Relaxed structures from a DFT study of a free-standing 1.42 nm thick (001) film of Os2Al3 (I4/mmm); 10 atomic layers, both faces Al-terminated and cut 1.26 Å above the next Os layer

They can include metastable forms, forms that only their symmetry keeps from distorting, and reference structures, such as a clean host or a free molecule. Many lattices were held, and may come from another functional.

A bulk crystal (Os2Al3), relaxed in r2SCAN with the lattice free:
{"group": "I4/mmm", "cell": {"a": 3.106, "c": 14.16}, "sites": [["Al", "2a", 0, 0, 0], ["Al", "4e", 0, 0, 0.1959], ["Os", "4e", 0, 0, 0.3932]]}

A bulk crystal (Os2Al3), relaxed in PBEsol with the lattice free:
{"group": "I4/mmm", "cell": {"a": 3.103, "c": 14.166}, "sites": [["Al", "2a", 0, 0, 0], ["Al", "4e", 0, 0, 0.196], ["Os", "4e", 0, 0, 0.3935]]}

A bulk crystal (Os2Al3), relaxed in RPBE with the lattice free:
{"group": "I4/mmm", "cell": {"a": 3.145, "c": 14.323}, "sites": [["Al", "2a", 0, 0, 0], ["Al", "4e", 0, 0, 0.1959], ["Os", "4e", 0, 0, 0.393]]}

A film (6 Al and 4 Os atoms), relaxed in PBEsol:
10
Lattice="3.1061 0 0 0 3.1061 0 0 0 27.6" pbc="T T F"
Al 1.553 1.553 7.559
Os 0 0 8.752
Al 1.553 1.553 10.29
Os 0 0 11.773
Al 1.553 1.553 13.05
Al 0 0 14.55
Os 1.553 1.553 15.827
Al 0 0 17.31
Os 1.553 1.553 18.848
Al 0 0 20.041

A film (6 Al and 4 Os atoms), relaxed in r2SCAN:
10
Lattice="3.1061 0 0 0 3.1061 0 0 0 27.6" pbc="T T F"
Al 1.553 1.553 7.572
Os 0 0 8.735
Al 1.553 1.553 10.292
Os 0 0 11.78
Al 1.553 1.553 13.048
Al 0 0 14.552
Os 1.553 1.553 15.82
Al 0 0 17.308
Os 1.553 1.553 18.865
Al 0 0 20.028
